DFT results

Na4AgCl5 [R-3m], (11-20) surface, 7.9 Å film
functional: DFT-r2SCAN
calculated smallest direct gap: 3.473 eV

Sr2MgS3 [P-3m1], neutral Li interstitial, 24-atom cell, from the pure elements
functional: WC
remark: doubtful: it includes the strain energy of another functional's geometry
formation energy: 1.39 eV

Cd3Zn2Te5 [I-4m2], (100) surface, 8.9 Å film
functional: rev-vdW-DF2
remark: doubtful: it includes the strain energy of another functional's geometry
surface energy: 0.33 J/m²

Nb2Ru3Al [P4/mmm], (101) surface, 11.7 Å film
functional: vdW-DF
density of states within about 0.2 eV of the Fermi level: 0.642 states/eV per atom

InSb2Se [P-1], (010) surface, 7.0 Å film
functional: MS-PBEl
ionization potential: 4.67 eV

MgS (magnesium sulfide) [P63mc], (10-10) surface, 3.5 Å film
functional: r²SCAN+D3(BJ)
remark: doubtful: it includes the strain energy of another functional's geometry
surface energy: 0.95 J/m²

Sc3In3Ga2N8 [Cm], neutral In antisite on the Ga site (6-fold site), 48-atom cell, from the pure elements
functional: DFT-PBEsol
formation energy: 0.50 eV

Ga7AlSe5S3 [P3m1], neutral S vacancy defect (site 2 of 3), 48-atom cell, from the pure elements
functional: rVV10
formation energy: 3.15 eV

Ba2HgO2Br2 [C2/m], (010) surface, 6.4 Å film
functional: DFT-r2SCAN
surface energy: 0.51 J/m²

InGa4P4As [R3m], neutral P antisite on the Ga site (site 4 of 4), 30-atom cell, from the pure elements
functional: OFR2
remark: doubtful: it includes the strain energy of another functional's geometry
formation energy: 2.75 eV

K3Cd3OCl8 [P1], middle pair
functional: DFT-HSE06
calculated gap between filled and empty levels: 2.705 eV
net spin moment of the cell: 2 μB
largest spin moment on one atom: 0.884 μB

AlGaN2 [P3m1], neutral Al vacancy (site 1 of 2), 32-atom cell
functional: DFT-r2SCAN
calculated widest gap near the Fermi level: 1.323 eV
calculated gap between filled and empty levels: 0.491 eV

SrY2O4 (strontium yttrium oxide) [Cmcm], Na on the Sr site, 1 in 4
functional: r²SCAN+D3(BJ)
net spin moment of the cell: 1 μB
largest spin moment on one atom: 0.136 μB

A15 V3Ge [Pm-3n]
functional: DFT (LDA)
density of states within about 0.4 eV of the Fermi level: 1.308 states/eV per atom

Ag8In3 [C2/m], (100) surface, 13.5 Å film
functional: DFT (LDA)
remark: doubtful: it includes the strain energy of another functional's geometry
surface energy: 1.35 J/m²

La2Pd4Al3Si [P-4m2], Pt on the Pd site (site 2 of 3), 1 in 16
functional: DFT-PBEsol
substitution energy: -0.51 eV

Rh2WO6 [P42/mnm], (001) surface, 4.5 Å film
functional: PET-OMat-S (machine-learned potential)
surface energy: 1.76 J/m²

Ba2AuN [R3m], (11-20) surface, 4.0 Å film
functional: DFT-HSE06
surface energy: 0.22 J/m²

BaAgSb [I41md], (100) surface, 4.7 Å film
functional: DFT-r2SCAN
calculated smallest direct gap: 0.920 eV

Hg4SSe3 [Pmm2], neutral Se antisite on the S site, 32-atom cell, from the pure elements
functional: PET-OMat-S+D3(BJ) (machine-learned potential)
formation energy: 0.07 eV

YAgCuIn [F-43m]
functional: DFT-HSE06
density of states within about 0.2 eV of the Fermi level: 0.273 states/eV per atom
mean Fermi velocity: 8.285 10⁵ m/s

Hf4BC3 [Pm-3m], neutral native C interstitial, 32-atom cell
functional: rSCAN
density of states within about 0.4 eV of the Fermi level: 0.185 states/eV per atom

Sr2SnO4 (strontium orthostannate) [Cmce], Bi on the Sn site, 1 in 4
functional: WC
remark: doubtful: it includes the strain energy of another functional's geometry
substitution energy: 2.91 eV

fcc copper, Sb at a substitutional site, 1 in 27
functional: DFT-r2SCAN
lattice constant a: 3.621 Å
mean distance from the doped site to its 12 nearest neighbours: 2.627 Å
change in volume per atom: 3.745 %